DFT (r2SCAN) predicts that a delafossite CuAlO$_{2}$(01-12) slab [R-3m] has a surface energy per unit area of 1.09 J m⁻². r²SCAN+rVV10 predicts that a TaTeS(001) slab [P2$_{1}$/m] has a surface energy per unit area of 0.21 J m⁻². DFT (r2SCAN) gives an interstitial Ne atom (Ne$_{i}$) in Co$_{8}$Ga [I4/mmm] (remark: with the framework broken) a Ne–host binding energy for a single guest atom of -7.45 eV. DD-r²SCANH with spin-orbit coupling predicts that Ba$_{5}$Ge$_{2}$N$_{6}$ [C2/c] has an offset of the lowest direct gap above the band gap computed with DD-r²SCANH of 0.02 eV.